{"formula": "Sm2TiO5", "sg": "Pnma", "xc": "HSE06, of the electrons alone, at long wavelengths", "birefringence": 0.019, "optical index n": 1.971}
{"formula": "Zr2CI", "sg": "P63/mmc", "xc": "a learned potential, on a structure that the potential relaxed and DFT didn't", "MLIP-relaxed volume (no DFT relaxation) [A^3/atom]": 18.52, "ΔEf with both energy and relaxation from an ML potential instead of DFT [eV/atom]": -0.806, "energy relative to competing phases from a machine-learning potential, on a geometry optimized with the potential but not with DFT [meV atom⁻¹]": 152}
{"formula": "BaSi2O5", "sg": "C2/c", "case": "Cl_i", "xc": "r2SCAN, against HSE06's band edges", "EC − ED [eV]": 4.34, "trap depth of the deepest defect level, relative to the nearest band edge [eV]": 2.23, "acceptor level above the VBM [eV]": 2.23}
{"formula": "Be2SnSiAs4", "sg": "Pc", "case": "H_i", "xc": "r2SCAN+rVV10, against HSE06's band edges", "trap depth of the deepest defect level, relative to the nearest band edge [eV]": 0.40, "EC − ED [eV]": 0.61, "acceptor level above the VBM [eV]": 0.40, "defect formation energy of interstitial hydrogen in the +1 charge state for EF at the top of the valence band [eV]": 1.54}
{"formula": "B9C2N9", "sg": "Cm", "xc": "r2SCAN+rVV10", "net magnetization [μB/atom]": 0.00}
{"formula": "AlAsSe3", "sg": "C2/m", "xc": "r2SCAN+D4", "mass per unit volume [g/cm3]": 3.92, "energy relative to the most stable decomposition products [meV atom⁻¹]": 43}
{"formula": "LiCr2Mo3O12", "sg": "P-1", "xc": "HSE06", "calculated VBM–CBM gap [eV]": 1.91}
{"formula": "Al2H6B3C3P5O20", "sg": "P21", "xc": "r²SCAN", "STH level depth [eV]": 1.70, "hole self-trapping energy [eV]": 0.32}
{"formula": "SrPb4Bi5Cu5O10Se5", "sg": "P4/n", "case": "(001) surface", "xc": "r²SCAN", "E_surf [J m-2]": 0.10}
{"formula": "Co2Ni3P3", "sg": "I-4m2", "xc": "r²SCAN", "net magnetization [μB/atom]": 0.00}
{"formula": "TiPd8", "sg": "I4/mmm", "case": "(211) surface", "xc": "r²SCAN", "E_surf [J m-2]": 1.84}
{"formula": "HfVB4", "sg": "Immm", "xc": "r²SCAN", "max. atomic moment [μB]": 0.70, "volume magnetization μ0M [T]": 0.15, "unsigned degree of spin polarisation at EF [%]": 22, "lowest energy among non-FM spin configurations, referenced to FM [meV per magnetic atom]": 16}
{"formula": "CuNb2O6", "sg": "Immm", "xc": "r²SCAN", "calculated VBM–CBM gap [eV]": 1.08, "experiment": "CuNb2O6 (phase not stated): band gap = 1.9 eV (powder, p-type, solution combustion synthesis, calcined at 600 C)"}
{"formula": "BaTi10Tc8Ge2", "sg": "P4/mmm", "xc": "r²SCAN", "calculated VBM–CBM gap [eV]": 0.00}
{"formula": "FeC3", "sg": "Immm", "xc": "r²SCAN", "ΔHf [eV/atom]": 0.19}
{"formula": "Cs2TeS2", "sg": "Cmc21", "xc": "r2SCAN+rVV10", "shear modulus [GPa]": 10, "elastic modulus [GPa]": 26}